Simulation summary

SrN<sub>2</sub>O<sub>6</sub> (110) (Pa-3) deposited on Ga<sub>2</sub>Te<sub>5</sub> (101) (I4/m)
functional: r²SCAN+rVV10
work of separation: 0.18 J/m²
shortest distance across: 2.17 Å
interface dipole: -0.46 eV